Computed values

the reaction Ru(PhEt)(chd)* + O* → Ru(cyclo[CH2CHCHCHCHCH])(PhEt)* + OH* on Ru(0001) precovered with 5.0 O per nm² (1.59 nm² cell, PhEt: ethylbenzene, chd: 1,3-cyclohexadiene) was studied in RPBE//rev-vdW-DF2 (remark: the clean surface's cell may differ in width), where its change in transition-state energy from the clean surface, with both energies relative to the gas equals 0.67 eV.
orthorhombic Ni₂Si (dinickel silicide) (Pnma) (0.2 at% Ni above stoichiometry) was studied in RPBE + dilute-defect thermodynamics (remark: the same calculation in r2SCAN missed its lab check on diffusion in compounds), where its apparent activation energy for a-axis diffusion by the Ni vacancy mechanism at 300 °C, vacancy formation plus migration equals 2.24 eV, its Arrhenius activation energy of D_a for the Si antisite-vacancy pair at 300 °C, including defect formation and migration equals 5.13 eV, its effective diffusion activation energy E_a at 300 °C, Ni self-interstitial mechanism, a direction, sum of formation and migration energies equals 3.01 eV and its effective diffusion activation energy E_a at 300 °C, Si self-interstitial mechanism, a direction, sum of formation and migration energies equals 5.17 eV.
Within LDA on r²SCAN+rVV10 geometries, a shorted capacitor of tetragonal (P4mm) PbTiO3 (001) between Pt(001) electrodes (17 cation planes thick, ending in TiO2, at -1% biaxial strain, fcc Pt strained to fit the film, abrupt single-domain model) (remark: the same calculation in r2SCAN+rVV10 missed its lab check; includes any change in the interface's bonding) is found to have an electron barrier with polarization pointing away from the electrode minus that with it pointing toward the electrode of 0.05 eV.
gaseous RhCl4⁺ (singlet, cation of: rhodium tetrachloride) was studied in PBE0-D3(BJ)//ωB97X-D3(BJ), where its E_el(S = 1) − E_el(S = 0) equals 0.39 eV.
Within DFT-LDA, the anatase polymorph of TiO₂ with 1 Ga and 1 Ta incorporated substitutionally at Ti sites for every 8 formula units (most stable of the configurations tested, unstressed P-42m structure, axes as in ideal anatase with a ≤ b) (remark: the same calculation in r2SCAN+rVV10 missed its lab check) is found to have a soft-mode frequency along the a axis of 252 1/cm, an ω_soft (E ∥ b) of 252 1/cm, a soft TO mode frequency for E ∥ c of 322 1/cm, a soft-mode fraction of the ionic dielectric tensor component ε_ion,aa of 0.52, a soft-mode fraction of the ionic dielectric constant along b of 0.52 and a Δε_soft/ε_ion along c of 0.39.
the aqueous conversion of [CeF4(OH)(H2O)]²⁻ (octahedral, doublet) to [CeF4(OH)(H2O)2]²⁻ (capped octahedral, doublet) (liquid water as the balancing species) was studied in ωB97M-V/SMD//B3LYP-D4 with 12 explicit outer waters and a learned potential's vibrations (remark: not checked against measurements; unsure by about 10 kJ/mol), where its ΔG° at 25 °C equals 13.0 kJ/mol.
Within r²SCAN + Boltzmann transport with a constant mean free path, orthorhombic Cu₅As₂ (Ibam) (DFT-r2SCAN optimised structure, c_0 < a_0 < b_0) (remark: this method missed its lab check; the bands' parts of the mean Hall coefficient nearly cancel, so unequal scattering could change even its sign) is found to have a Hall carrier concentration n_H at 295 K (from the magnitude of the mean R_H) of 6.01 ×10²² cm⁻³ and a Hall mobility μ_H at 295 K per nanometer of mean free path of 0.743 cm²/(V s).
the aqueous cleavage of the Si-O bond of SiF2-O in the ring SiF2O(SiH2O)2 (a cluster model of strained SiO2) by acid hydrolysis with H3O⁺ (plus 3 explicit H2O, etchant conc. 1 M, proceeding associatively) was studied in PBE0-D3(BJ)/SMD//B3LYP-D4 (remark: this method missed its lab check; the change with temperature is unreliable; probably too high, as the hydronium must stay beside the bond), where its log₁₀(k_TST/s⁻¹) per bond (80 °C, [etchant] = 1 M) equals 0.1 and its log₁₀(k_TST/s⁻¹) per bond (160 °C, [etchant] = 1 M) equals 0.7.